{"formula": "Hf5Ru4Co", "sg": "P4/mmm", "case": "(110)-oriented surface, thickness t = 4.5 Å", "xc": "hybrid DFT (HSE06)", "calculated E_gap [eV]": 0.00}
{"formula": "GaO", "sg": "Imm2", "xc": "r²SCAN+rVV10", "calculated E_gap [eV]": 2.07}